Simulation summary

r2SCAN+rVV10 predicts that the reaction [C6H5N]H* + Ru(EtCp)2 → [C6H5N]Ru(EtCp)* + EtCpH (Ru(EtCp)2 = bis(ethylcyclopentadienyl)ruthenium) at a full inhibitor layer of aniline (bound by aniline → C6H6N* + H*; 1.7 per nm²) on bare amorphous HfO2 (1.19 nm² cell) (remark: not checked against measurements; one patch of a glass that a learned potential made) has a transition-state level, with the zero of energy at the separated reactants of 2.32 eV, a reaction energy before product desorption, relative to the separated reactants of 1.44 eV and a net reaction energy with reactants and products at infinite separation of 2.12 eV.
rev-vdW-DF2//r2SCAN+rVV10 predicts that the reaction Mo(cht)(CO)3 → C10H7MoO3* + H* (by C-H scission, on the surface's metal atoms; Mo(cht)(CO)3 = tricarbonyl(cycloheptatriene)molybdenum) at a full inhibitor layer of 3-hexyne (bound by hexyne → C6H9* + ½ H2; 2.8 per nm²), less one molecule per cell, on pristine TiN(100) (in-plane cell area 1.78 nm²) (remark: not checked against measurements; from a constrained structure, not a true saddle; other bonds change too) has a transition-state level, with the zero of energy at the separated reactants of 0.61 eV and an inhibitor-induced shift in transition-state energy (inhibited minus uninhibited surface, each at its best site) of 0.77 eV.